First-principles data

Task: estimate the r²SCAN result for Hf5ZrZn4 (space group #123).
Answer: Fermi-level density of states 0.47 per eV per atom

Q: What does r²SCAN give for Sr2MgPt2Al (space group #72)?
A: The Fermi-level density of states is 0.50 per eV per atom.

Q: What does r²SCAN give for Li2Sn (space group #63)?
A: The Fermi-level density of states is 0.16 per eV per atom.

Q: What does r2SCAN+rVV10 give for K3Pu2ZrSe6 (space group #12)?
A: The Fermi-level density of states is 0.46 per eV per atom.

Task: estimate the r²SCAN result for Hf2Ir3Al9 (space group #63).
Answer: Fermi-level density of states 0.089 per eV per atom

Q: What does r²SCAN give for Sc8MgNi2 (space group #12)?
A: The Fermi-level density of states is 0.73 per eV per atom.

Q: What does r²SCAN give for Hf3Au (space group Pm-3n)?
A: The Fermi-level density of states is 0.78 per eV per atom.

Q: What does r²SCAN give for Tb2CoGa8 (space group #123)?
A: The Fermi-level density of states is 0.32 per eV per atom.

Q: What does r2SCAN+rVV10 give for FrPd2Sb (space group Pmmn)?
A: The Fermi-level density of states is 0.42 per eV per atom.

Q: What does r²SCAN give for Ba4Pd2Au (space group I-42d)?
A: The Fermi-level density of states is 0.61 per eV per atom.

Task: estimate the r²SCAN result for Y5Ir4Ge10 (space group #127).
Answer: Fermi-level density of states 0.35 per eV per atom

Task: estimate the r²SCAN result for Sc5Ga2Ge (space group #140).
Answer: Fermi-level density of states 0.72 per eV per atom

Q: What does r²SCAN give for In2GaF6 (space group #12)?
A: The Fermi-level density of states is 0.055 per eV per atom.

Q: What does r²SCAN give for Sr3Pt8Bi (space group #160)?
A: The Fermi-level density of states is 0.53 per eV per atom.

Q: What does r²SCAN give for Fe7GaN2 (space group #225)?
A: The Fermi-level density of states is 0.62 per eV per atom.

Q: What does r²SCAN give for Ta2Ni7 (space group #12)?
A: The Fermi-level density of states is 0.61 per eV per atom.

Task: estimate the r²SCAN result for Ca2MgGe2 (space group #127).
Answer: Fermi-level density of states 0.40 per eV per atom

Q: What does r2SCAN+rVV10 give for YAuTe2 (space group #38)?
A: The Fermi-level density of states is 0.18 per eV per atom.

Task: estimate the r²SCAN result for Sr2Pd4In3Ga (space group #115).
Answer: Fermi-level density of states 0.47 per eV per atom

Q: What does r²SCAN give for YScMg2Pd4 (space group #166)?
A: The Fermi-level density of states is 0.51 per eV per atom.

Task: estimate the r²SCAN result for BaCuP2 (space group #10).
Answer: Fermi-level density of states 0.25 per eV per atom

Q: What does r²SCAN give for ZrTi7N8 (space group #225)?
A: The Fermi-level density of states is 0.43 per eV per atom.

Task: estimate the r2SCAN+rVV10 result for Eu3Ge2As4 (space group P21/c).
Answer: Fermi-level density of states 0.40 per eV per atom

Task: estimate the r²SCAN result for Ba2GaGe (space group Amm2).
Answer: Fermi-level density of states 0.40 per eV per atom